DFT results

Ba3Ag3Zn in C2/m, (100) surface
functional: r2SCAN
work function Φ: 2.38 eV

NiAs-type titanium monoantimonide, (20-23) surface plane
functional: r2SCAN
work function Φ: 4.25 eV

BiSc2Te in R-3m, rhombohedral, (10-14) surface plane
functional: r2SCAN
work function Φ: 3.50 eV

PdCd6 in Cmcm, (011) surface
functional: r2SCAN
work function Φ: 4.01 eV

In3Pd2 in P-3m1, trigonal, (01-11) surface plane
functional: r2SCAN+rVV10
work function Φ: 4.28 eV

Ni3Si5Y2 in Ibam, orthorhombic, (0 2 1) surface plane, non-spin-polarized
functional: r2SCAN
work function Φ: 4.23 eV

C14 MoBe2 in P63/mmc, (11-20) surface
functional: r2SCAN+rVV10
work function Φ: 4.90 eV

MgPRh2 in Pnma, orthorhombic, (1 1 0) surface plane
functional: r2SCAN
work function Φ: 4.38 eV

IrRh8 in I4/mmm, tetragonal, (4 1 1) surface plane
functional: r2SCAN
work function Φ: 4.93 eV

Al10Re2Th in Cmcm, orthorhombic, (0 1 0) surface plane
functional: r2SCAN
work function Φ: 4.40 eV

AlCu2La2 in C2/c, monoclinic, (1 0 0) surface plane
functional: r2SCAN
work function Φ: 2.43 eV

MnPd2 in Pnma, orthorhombic, (0 1 3) surface plane
functional: r2SCAN
work function Φ: 4.63 eV